First-principles data

| Crystal | Space group | Method | Mean interband ε2 from 800 to 2500 nm |
|---|---|---|---|
| Sr3Ag2As4 | C2/m | r2SCAN+rVV10 | 17 |
| Sr2CuAu6Sn | C2/m | r2SCAN | 38 |